clean (010) surface of β-Ga2O3, surface Ga atom (bonded to H and 3 O; 0.1 Å above the adsorbate-free surface's top heavy atom) beside reacted SiH4 (split into SiH3 (on O) and H (on Ga)), coverage = 0.73/nm2 by HSE06 ΔSCF on r²SCAN+rVV10 geometries (remark: its lab check passed, but had no case like this; the surface is metastable, as it has a lower form; other products may be lower) -> XPS chemical shift of Ga 2p3/2 from the substrate component -0.02 eV